r²SCAN run on Zn₁₆RhLa₂ (space group #160) finished: Im ε_inter at ħω = 0.5 eV = 130, Im ε_inter at ħω = 0.75 eV = 73, Im ε_inter at ħω = 1 eV = 51, Im ε_inter at ħω = 1.25 eV = 37, Im ε_inter at ħω = 1.5 eV = 31, Im ε_inter at ħω = 2 eV = 25
r²SCAN run on Zr9S2 (space group I41/amd) finished: Im ε_inter at ħω = 3 eV = 15, Im ε_inter at ħω = 5 eV = 8.5
r²SCAN run on Ga₂Zn₇ (space group #162) finished: Im ε_inter at ħω = 0.5 eV = 247, Im ε_inter at ħω = 0.75 eV = 64, Im ε_inter at ħω = 1 eV = 36, Im ε_inter at ħω = 1.25 eV = 33, Im ε_inter at ħω = 1.5 eV = 20, Im ε_inter at ħω = 2 eV = 11
r²SCAN run on Pt₃Pd₆Ca₂Sr (space group #166) finished: Im ε_inter at ħω = 3 eV = 10, Im ε_inter at ħω = 5 eV = 5.2
r²SCAN run on FeCrNb₂ (space group #123) finished: Im ε_inter at ħω = 3 eV = 25, Im ε_inter at ħω = 5 eV = 15
r²SCAN run on Au₂Ag₃Pt₂ (space group #12) finished: Im ε_inter at ħω = 0.5 eV = 78, Im ε_inter at ħω = 0.75 eV = 39, Im ε_inter at ħω = 1 eV = 27, Im ε_inter at ħω = 1.25 eV = 22, Im ε_inter at ħω = 1.5 eV = 22, Im ε_inter at ħω = 2 eV = 17
r²SCAN run on PtTi₆As₂ (space group #189) finished: Im ε_inter at ħω = 3 eV = 17, Im ε_inter at ħω = 5 eV = 7.7
r²SCAN run on ScZn2In (space group Ama2) finished: Im ε_inter at ħω = 0.5 eV = 41, Im ε_inter at ħω = 0.75 eV = 42, Im ε_inter at ħω = 1 eV = 41, Im ε_inter at ħω = 1.25 eV = 34, Im ε_inter at ħω = 1.5 eV = 29, Im ε_inter at ħω = 2 eV = 20
r²SCAN run on Pd8ZnSb2 (space group C2/m) finished: Im ε_inter at ħω = 0.5 eV = 89, Im ε_inter at ħω = 0.75 eV = 48, Im ε_inter at ħω = 1 eV = 27, Im ε_inter at ħω = 1.25 eV = 23, Im ε_inter at ħω = 1.5 eV = 20, Im ε_inter at ħω = 2 eV = 18
r²SCAN run on GaAu₃ (space group #44) finished: Im ε_inter at ħω = 3 eV = 8.8, Im ε_inter at ħω = 5 eV = 5.3
r²SCAN run on Cu3Au2Zn6 (space group Imm2) finished: Im ε_inter at ħω = 3 eV = 13, Im ε_inter at ħω = 5 eV = 4.9
r²SCAN run on TbTl (space group Pm-3m) finished: Im ε_inter at ħω = 3 eV = 10, Im ε_inter at ħω = 5 eV = 8.9